Compound  Space group  System  Functional  Result
Hf4ScC5 (001)  I4/m  -  DFT-r2SCAN  E_surf 1.8 J/m²
cristobalite-type PON  I212121  -  DFT-r2SCAN  calculated band gap 5.8 eV
TaTlO3 (001)  C2/m  -  DFT-r2SCAN  E_surf 0.2 J/m²
BiMnCs  P4/nmm  temperature: 300  Boltzmann equation in r2SCAN+rVV10  ⟨Γ/ω⟩ (phonon BTE, r2SCAN, 300 K) 1.27 %; coherence fraction κC/(κP + κC) at room temperature from r2SCAN BTE calculations 1.75 %